Calculated properties

Calculations on a H interstitial in 8H-SiC with the study of a defect in DD-RSH-CAM (with r²SCAN's lattice and size correction) yield an E_A − E_VBM of the defect (DD-RSH-CAM) of 1.96 eV, a deepest defect level from the nearest band edge (DD-RSH-CAM) of 0.93 eV, a depth of the hydrogen interstitial donor level below the conduction band edge, from DD-RSH-CAM of 0.93 eV and a DD-RSH-CAM formation energy of H_i⁺ at the VBM referenced to H2 gas of 1.10 eV.
With the study of a defect in DD-RSH-CAM (with r²SCAN's lattice and size correction), we obtain for interstitial Cl in CuBC4N4 [P-43m] an E_A − E_VBM of the defect (DD-RSH-CAM) of 5.48 eV and a deepest defect level from the nearest band edge (DD-RSH-CAM) of 2.13 eV.
Calculations on an Ag-site vacancy in monoclinic Ag2HgGeTeS3 [Cm] with the study of a defect in DD-RSH-CAM (with r²SCAN+rVV10's lattice and size correction) yield an E_A − E_VBM of the defect (DD-RSH-CAM) of 0.10 eV and a deepest defect level from the nearest band edge (DD-RSH-CAM) of 0.10 eV.
With the study of a defect in DD-RSH-CAM (with r²SCAN+rVV10's lattice and size correction), we obtain for a H interstitial in monoclinic MgSnF4 [C2] an E_A − E_VBM of the defect (DD-RSH-CAM) of 3.46 eV, a deepest defect level from the nearest band edge (DD-RSH-CAM) of 2.57 eV, a depth of the hydrogen interstitial donor level below the conduction band edge, from DD-RSH-CAM of 2.57 eV and a DD-RSH-CAM formation energy of H_i⁺ at the VBM referenced to H2 gas of -1.46 eV.